Simulation summary

1. HfSnS₄ (C2/m, No. 12), Ti-for-Sn substitution, 1 in every 6 substituted: rev-vdW-DF2 (remark: doubtful: it includes the strain energy of another functional's geometry) substitution energy -3.3 eV
2. HfIrAl₅ (P4/mmm, No. 123), Nb-for-Hf substitution, 1 in every 4 substituted: r²SCAN substitution energy 0.6 eV
3. A15 V₃Pt, Ga-for-Pt substitution, 1 in every 8 substituted: PET-OMat-S (machine-learned potential) substitution energy 0.8 eV
4. WPd₇ (I4/mmm, No. 139), Pt-for-Pd substitution (next to 8 Pd and 4 W), 1 in every 28 substituted: PET-MAD-S 1.6 (machine-learned potential) substitution energy -0.3 eV